Simulation summary

crystal & symmetry & system & theory & result \\
\hline
Bi2 Na4 Pt3 & P-62m, no. 189 & face: (0 0 1) & r²SCAN, with faces that a learned potential relaxed and DFT didn't & 5 nm particle formation energy from slabs optimized with a machine learning potential rather than DFT -0.214 eV per atom \\
Cs2 Cu1 Se4 Ta1 & P2/c, no. 13 & - & r²SCAN+rVV10 & volume 32.1 Å³/atom \\
La1 N1 O3 Si1 Sr1 & Pnma, no. 62 & (001) slab & r2SCAN & γ_surf 1.13 J m-2 \\
Al1 Co4 Ni4 Pt1 & Cmmm, no. 65 & (151) slab & r2SCAN & γ_surf 2.07 J m-2 \\
Ir2 Si1 & P6_3/mmc, no. 194 & without spin polarization & r2SCAN & formation enthalpy -0.32 eV per atom \\
BeSnAs2 & Pna21 & - & r²SCAN+rVV10 & density ρ 5.25 g/cc; energy relative to the most stable decomposition products 9 meV per atom; cohesive energy per atom 3.61 eV per atom \\
Ga1 Ge1 Se1 & R-3m, no. 166 & - & vdW-DF-cx & volume 24.2 Å³/atom \\
Co2 Cs3 K1 N7 W2 & Cmcm, no. 63 & - & r2SCAN & formation enthalpy -0.39 eV per atom \\